First-principles data

LuSI in Pmmn by r2SCAN+rVV10 => atomic volume 32.1 Å3/atom
Zn₄FeScO₇ in R3m by r2SCAN+U => atomic volume 11.7 Å3/atom
EuCN₂ in Pnnm by r2SCAN+rVV10 => atomic volume 15.4 Å3/atom
GdSeI in Pmmn by r2SCAN+D3 => atomic volume 36.1 Å3/atom